Calculated properties

compound & system & method & rise of the leaving fragment at t = 315.27 fs [Å] \\
\hline
fluorine-modified reconstructed m-HfO$_2$(001), with O replaced by 2 F (0.9 per 100 Å²) & recoil ejection of HfF from the surface, Hf at z$_{top}$ − 1.42 Å (z$_{top}$ = highest atom), HfF kicked as one unit along the outward normal with its shared ligands, bonded to the surface via 6 Hf-O and 1 F-Hf, A = 1.06 nm², T = 0 K, 23.85 eV recoil, single trajectory, fragment = kicked atoms + ligands that went with them − any that came off & r2SCAN molecular dynamics & 6.52 \\